Q: What does DFT (r2SCAN) give for tetragonal La2PtIn8 [P4/mmm]?
A: The dip position in the reflection spectrum is 740 nm and the reflectance at the local minimum of the reflection spectrum is 64 %.

Q: What does DFT (r2SCAN) give for orthorhombic Ca2IrGe3 [Fmmm]?
A: The dip position in the reflection spectrum is 520 nm and the reflectance at the local minimum of the reflection spectrum is 38 %.

Q: What does DFT (r2SCAN) give for hexagonal Cu2InGa2 [P6_3/mmc]?
A: The dip position in the reflection spectrum is 670 nm and the reflectance at the local minimum of the reflection spectrum is 73 %.

Q: What does DFT (r2SCAN) give for monoclinic Sc2Hf3TiN6 [C2/m]?
A: The dip position in the reflection spectrum is 390 nm and the reflectance at the local minimum of the reflection spectrum is 11 %.

Task: estimate the DFT (r2SCAN) result for La2Cu2SnSi [P-6m2].
Answer: dip position in the reflection spectrum 480 nm and reflectance at the local minimum of the reflection spectrum 39 %

Q: What does DFT (r2SCAN) give for YNi2Ge2 [P4/nmm]?
A: The dip position in the reflection spectrum is 410 nm and the reflectance at the local minimum of the reflection spectrum is 36 %.

Q: What does DFT (r2SCAN) give for Zr3C2O [C2/m]?
A: The dip position in the reflection spectrum is 450 nm and the reflectance at the local minimum of the reflection spectrum is 21 %.

Q: What does DFT (r2SCAN) give for CaNiGe2 [Cmcm]?
A: The dip position in the reflection spectrum is 480 nm and the reflectance at the local minimum of the reflection spectrum is 37 %.